Computed values

Formula; Space group; System; Theory; Remark; Result
TaN; P-62m; bromine interstitial migration, Br replacing N at rest, the N atom expelled, slowest in-plane direction of (001); r2SCAN + harmonic transition-state theory; "not checked against measurements; the small cell strains the interstitial, raising its energy; the small cell strains the saddle, raising its energy; one saddle of the network is mostly a move of host atoms, with an assumed prefactor; a lower path may have been missed; most of the impurity would be trapped at vacancies, so a measured diffusivity would be lower"; "log₁₀ D (D in m²/s) at 100 °C -71.4; log₁₀ D (D in m²/s) at 400 °C -42.2; log₁₀ D (D in m²/s) at 800 °C -28.6; activation energy for diffusion from the Arrhenius slope at 400 °C 4.86 eV; base-10 logarithm of the Arrhenius prefactor for diffusion in m²/s at 400 °C -5.8"
NbB2; P6/mmm; chlorine interstitial migration, along the slowest direction, in the (001) plane; r2SCAN + harmonic transition-state theory; "not checked against measurements; the real crystal is probably full of vacancies, unlike this ideal one; the small cell strains the interstitial, raising its energy; the small cell strains the saddle, raising its energy; most of the impurity would be trapped at vacancies, so a measured diffusivity would be lower"; "log₁₀ D (D in m²/s) at 100 °C -17.1; log₁₀ D (D in m²/s) at 400 °C -12.6; log₁₀ D (D in m²/s) at 800 °C -10.5; activation energy for diffusion from the Arrhenius slope at 400 °C 0.75 eV; base-10 logarithm of the Arrhenius prefactor for diffusion in m²/s at 400 °C -6.9"
Ru2Al3; I4/mmm; Br migration by the interstitial mechanism, in the fastest direction, within the (001) plane; PBEsol + harmonic transition-state theory on rescaled r2SCAN geometries and vibrations; "not checked against measurements; the small cell strains the interstitial, raising its energy; the small cell strains the saddle, raising its energy; most of the impurity would be trapped at vacancies, so a measured diffusivity would be lower; reaching this path from the most stable site may cost more"; "log₁₀ D (D in m²/s) at 100 °C -33.7; log₁₀ D (D in m²/s) at 400 °C -21.4; log₁₀ D (D in m²/s) at 800 °C -15.7; activation energy for diffusion from the Arrhenius slope at 400 °C 2.05 eV; base-10 logarithm of the Arrhenius prefactor for diffusion in m²/s at 400 °C -6.1"
ZrSi2; Cmcm; O migration by the interstitial mechanism, in the fastest direction, along [100]; r2SCAN+rVV10 + harmonic transition-state theory on rescaled r2SCAN geometries and vibrations; "not checked against measurements; an unconverged hop may be higher; most of the impurity would be trapped at vacancies, so a measured diffusivity would be lower"; "log₁₀ D (D in m²/s) at 100 °C -16.7; log₁₀ D (D in m²/s) at 400 °C -12.1; log₁₀ D (D in m²/s) at 800 °C -9.9; activation energy for diffusion from the Arrhenius slope at 400 °C 0.77 eV; base-10 logarithm of the Arrhenius prefactor for diffusion in m²/s at 400 °C -6.3"
VSi2; P6222; oxygen interstitial migration, fast-diffusion direction, parallel to the (001) plane; PBEsol + harmonic transition-state theory on rescaled r2SCAN geometries and vibrations; "not checked against measurements; a lower path may have been missed"; "log₁₀ D (D in m²/s) at 100 °C -11.2; log₁₀ D (D in m²/s) at 400 °C -9.5; log₁₀ D (D in m²/s) at 800 °C -8.6; activation energy for diffusion from the Arrhenius slope at 400 °C 0.29 eV; base-10 logarithm of the Arrhenius prefactor for diffusion in m²/s at 400 °C -7.3"
NbAl3; I4/mmm; chlorine interstitial migration, slowest axis ∥ [001]; PBEsol + harmonic transition-state theory on rescaled r2SCAN geometries and vibrations; "not checked against measurements; most of the impurity would be trapped at vacancies, so a measured diffusivity would be lower"; "log₁₀ D (D in m²/s) at 100 °C -18.8; log₁₀ D (D in m²/s) at 400 °C -13.5; log₁₀ D (D in m²/s) at 800 °C -11.1; activation energy for diffusion from the Arrhenius slope at 400 °C 0.87 eV; base-10 logarithm of the Arrhenius prefactor for diffusion in m²/s at 400 °C -7.0"
an extra N atom in amorphous Ru70Ta30; -; mean over cells, no tunneling; RPBE + harmonic transition-state theory on rescaled r2SCAN geometries and vibrations; "not checked against measurements; the glass itself settled at a site, which makes this unsure; a most stable site has a host atom moved to another place, and a lower one may have been missed; for H in metallic glasses such barriers are mostly above the measured ones; a learned potential made the glass; may be off by several orders of magnitude"; "log₁₀(D/m² s⁻¹) at 25 °C -33.0; log₁₀(D/m² s⁻¹) at 100 °C -27.7; log₁₀(D/m² s⁻¹) at 400 °C -18.3"
Ta2N; P-31m; bromine interstitial migration, slowest axis ∥ [001]; RPBE + harmonic transition-state theory on rescaled r2SCAN geometries and vibrations; "not checked against measurements; the lowest interstitial has a host atom off its site, which may take a high barrier to reach; in the undisturbed crystal it would dissolve less, bind to vacancies more strongly and perhaps move faster; the small cell strains the interstitial, raising its energy; the small cell strains the saddle, raising its energy; most of the impurity would be trapped at vacancies, so a measured diffusivity would be lower; reaching this path from the most stable site may cost more"; "log₁₀ D (D in m²/s) at 100 °C -34.5; log₁₀ D (D in m²/s) at 400 °C -22.3; log₁₀ D (D in m²/s) at 800 °C -16.6; activation energy for diffusion from the Arrhenius slope at 400 °C 2.04 eV; base-10 logarithm of the Arrhenius prefactor for diffusion in m²/s at 400 °C -7.0"
RhSi; Pnma; carbon interstitial migration, parallel to [100], where diffusion is fastest; r2SCAN + harmonic transition-state theory; not checked against measurements; "log₁₀ D (D in m²/s) at 100 °C -22.5; log₁₀ D (D in m²/s) at 400 °C -15.2; log₁₀ D (D in m²/s) at 800 °C -11.9; activation energy for diffusion from the Arrhenius slope at 400 °C 1.19 eV; base-10 logarithm of the Arrhenius prefactor for diffusion in m²/s at 400 °C -6.3"
added boron atom in amorphous Ti37Al27C36; -; average over simulation cells, without tunneling correction; RPBE + harmonic transition-state theory on rescaled r2SCAN geometries and vibrations; "not checked against measurements; a most stable site has a host atom moved to another place, and a lower one may have been missed; for H in metallic glasses such barriers are mostly above the measured ones; a learned potential made the glass; may be off by several orders of magnitude"; "log₁₀(D/m² s⁻¹) at 25 °C -44.3; log₁₀(D/m² s⁻¹) at 100 °C -36.7; log₁₀(D/m² s⁻¹) at 400 °C -23.2"
added oxygen atom in amorphous Mo2C; -; average over simulation cells, without tunneling correction; r2SCAN + harmonic transition-state theory; "not checked against measurements; a most stable site has a host atom moved to another place, and a lower one may have been missed; for H in metallic glasses such barriers are mostly above the measured ones; a learned potential made the glass; may be off by several orders of magnitude"; "log₁₀(D/m² s⁻¹) at 25 °C -47.8; log₁₀(D/m² s⁻¹) at 100 °C -39.6"
added oxygen atom in amorphous W36Si14N50; -; average over simulation cells, without tunneling correction; PBEsol + harmonic transition-state theory on rescaled r2SCAN geometries and vibrations; "not checked against measurements; for H in metallic glasses such barriers are mostly above the measured ones; a learned potential made the glass; may be off by several orders of magnitude"; "log₁₀(D/m² s⁻¹) at 25 °C -62.9; log₁₀(D/m² s⁻¹) at 100 °C -51.6; log₁₀(D/m² s⁻¹) at 400 °C -31.5"
added chlorine atom in amorphous Ru37Ta37N26; -; average over simulation cells, without tunneling correction; PBEsol + harmonic transition-state theory on rescaled r2SCAN geometries and vibrations; "not checked against measurements; a most stable site has a host atom moved to another place, and a lower one may have been missed; an unconverged hop may be higher; a site's energy may be too low, if the glass itself settled; leaves out a cell with no converged saddle; for H in metallic glasses such barriers are mostly above the measured ones; a learned potential made the glass; may be off by several orders of magnitude"; "log₁₀(D/m² s⁻¹) at 25 °C -62.1; log₁₀(D/m² s⁻¹) at 100 °C -51.1; log₁₀(D/m² s⁻¹) at 400 °C -31.5"
added boron atom in amorphous Ta4N5; -; average over simulation cells, without tunneling correction; PBEsol + harmonic transition-state theory on rescaled r2SCAN geometries and vibrations; "not checked against measurements; a most stable site has a host atom moved to another place, and a lower one may have been missed; the chain of hops may not join up in DFT; for H in metallic glasses such barriers are mostly above the measured ones; a learned potential made the glass; may be off by several orders of magnitude"; "log₁₀(D/m² s⁻¹) at 25 °C -54.6; log₁₀(D/m² s⁻¹) at 100 °C -45.0; log₁₀(D/m² s⁻¹) at 400 °C -27.8"
TiAlN2; I41/amd; iodine interstitial migration, resting configuration: I substituting for N, displaced N atom pushed off its site, minimum-diffusivity direction [001]; r2SCAN + harmonic transition-state theory; "not checked against measurements; the small cell strains the interstitial, raising its energy; the small cell strains the saddle, raising its energy; one saddle of the network is mostly a move of host atoms, with an assumed prefactor; a lower path may have been missed; most of the impurity would be trapped at vacancies, so a measured diffusivity would be lower; reaching this path from the most stable site may cost more"; "log₁₀ D (D in m²/s) at 100 °C -63.9; log₁₀ D (D in m²/s) at 400 °C -38.4; log₁₀ D (D in m²/s) at 800 °C -26.6; activation energy for diffusion from the Arrhenius slope at 400 °C 4.24 eV; base-10 logarithm of the Arrhenius prefactor for diffusion in m²/s at 400 °C -6.7"